Compound; Case; Functional; Remark; Result
a-InGaZnO4; "In atom (with a share of the trapped electrons; neighbours O at 2.13, 2.15, 2.24, 2.31 and 2.52 Å; nearest metal In at 2.87 Å; 5.05 Å from the defect) at interstitial H (charge -1; as a hydroxyl; nearest metals Ga at 2.4 Å, Ga at 2.4 Å, Zn at 2.6 Å, Zn at 3.1 Å and Zn at 3.1 Å)"; r²SCAN; "a learned potential made the glass; metals trap two of the electrons, and in HSE06 such forms are almost never as stable as charge +1; includes a lasting rearrangement of the glass"; change in atomic-sphere s occupancy Δns (same atom, with the defect minus without) 0.09
bare Ru(0001); (dimethylamino)dimethyl(octyl)silane adsorbed, 1.57 nm² cell; r2SCAN+rVV10; crowded by its periodic images; energy change on adsorption of the intact molecule (negative if bound) -2.42 eV